We ran r2SCAN+rVV10 on an unsupported ($\bar{1}$11) nanosheet comprising 6 cationic layers of m-ZrO$_{2}$ (P21/c) (bare, with 1 Nb-for-Zr and 1 N-for-O substitutions per 44 Å² cell in the outermost cation layer) (remark: not checked against measurements) and found that its average effective coordination number of Nb is 5.5, its ⟨d$_{bond}$⟩ of Nb is 2.016 angstrom, its avg. Nb partial charge (Bader) is 2.69 e, its average number of cation neighbors of N is 4, its ⟨d$_{bond}$⟩ of N is 2.150 angstrom and its avg. N partial charge (Bader) is -1.55 e.